Crystal  Case  Functional  Remark  Result
Ga vacancy with added 2 H near the interface of amorphous HfO$_2$ on amorphous InGa$_3$Zn$_2$O$_8$  distance from interface 1 into the amorphous InGa$_3$Zn$_2$O$_8$: 3.0 Å  DFT-r2SCAN  one site in one model; a metastable level in HSE06; the glass itself may hold the carrier; includes a wider rearrangement of the stack; the same calculation in HSE06 missed its lab check  transition level above valence band of amorphous InGa3Zn2O8 (0/-1) 0.41 eV
a Ga vacancy near the interface of amorphous Al2O3 on amorphous InGa3Zn2O8  2.2 Å into the amorphous InGa3Zn2O8 from interface 1  HISS  one site in one model; the same calculation in HSE06 missed its lab check  transition level above valence band of amorphous InGa3Zn2O8 (+2/+1) 1.44 eV